DFT results

HSE06 predicts that the K2CuNbSe4 (010) surface (Fddd) (16.7 Å slab) has a mean distance to the nearest neighbour of 2.650 Å, a distance between the film's outermost nuclei of 16.18 Å and a shortest distance between two atoms of 2.386 Å.

PBEsol predicts that the Ti5NbZn6 (001) surface (Immm) (17.8 Å slab) has a mean distance to the nearest neighbour of 2.717 Å, a distance between the film's outermost nuclei of 15.80 Å and a shortest distance between two atoms of 2.694 Å.

PBEsol gives the xenotime-type holmium arsenate (110) surface (10.0 Å slab) a mean distance to the nearest neighbour of 1.794 Å, a distance between the film's outermost nuclei of 9.409 Å and a shortest distance between two atoms of 1.691 Å.

PBEsol predicts that a (101) surface slab of NiCuIn4 (slab thickness ca. 7 Å, Miller indices {111} in the underlying cubic lattice, Au substitution at the outermost In positions) has a mean distance to the nearest neighbour of 2.549 Å, a height between the outermost atoms of 4.237 Å and a distance from a replaced site to the nearest atom of the rest of the film of 2.529 Å.

r2SCAN gives the (11-20) surface of La2Au6Al (P-3m1) (6.3 Å film) a mean distance to the nearest neighbour of 2.706 Å, a distance between the film's outermost nuclei of 5.984 Å and a shortest distance between two atoms of 2.500 Å.

PBEsol predicts that a (100) film of RhPt2Zn (about 8 Å thick ({110} on the underlying tetragonal axes), with Ir for the outermost Pt) has a mean distance to the nearest neighbour of 2.628 Å, a height between the outermost atoms of 5.913 Å and a distance from a replaced site to the nearest atom of the rest of the film of 2.616 Å.

r2SCAN predicts that the (001) surface of NbGa (I41/amd) (4.9 Å film) has a mean distance to the nearest neighbour of 2.588 Å, a distance between the film's outermost nuclei of 2.385 Å and a shortest distance between two atoms of 2.588 Å.

r2SCAN gives the In2Ga2PSb3 (11-20) surface (R-3m) (4.0 Å slab) a mean distance to the nearest neighbour of 2.673 Å, a distance between the film's outermost nuclei of 3.441 Å and a shortest distance between two atoms of 2.576 Å.

r2SCAN predicts that the (110) surface of Ni3Cu (P4/mmm) (7.0 Å film) has a mean distance to the nearest neighbour of 2.414 Å, a distance between the film's outermost nuclei of 5.295 Å and a shortest distance between two atoms of 2.379 Å.

r2SCAN gives the HfNiGe (10-10) surface (P63mc) (10.5 Å slab) a mean distance to the nearest neighbour of 2.474 Å, a distance between the film's outermost nuclei of 9.411 Å and a shortest distance between two atoms of 2.375 Å.

r2SCAN+D3(BJ) predicts that a sheet of LaTe2S (Cmcm) (1 layer) has a mean distance to the nearest neighbour of 2.945 Å, a height between the outermost atoms of 8.852 Å and a lattice constant a of 4.272 Å.

HSE06 predicts that the InAl4As3Sb2 (100) surface (C2) (14.1 Å slab) has a mean distance to the nearest neighbour of 2.536 Å, a distance between the film's outermost nuclei of 13.17 Å and a shortest distance between two atoms of 2.456 Å.